Simulation summary

crystal  system  functional  remark  ⁶⁷Zn quadrupolar coupling constant C_Q [MHz]
amorphous InGaZnO4 (a-InGaZnO4)  Zn atom (bonded to 4 O; 3.62 Å from the defect) at interstitial H (charge -1; as H on metal; nearest metals In at 1.8 Å, In at 1.9 Å, Ga at 3.1 Å, Ga at 3.2 Å and Zn at 3.4 Å)  LAK on r²SCAN geometries  such values missed their lab check; a learned potential made the glass; usually not the lowest form at this charge; includes a lasting rearrangement of the glass  20.7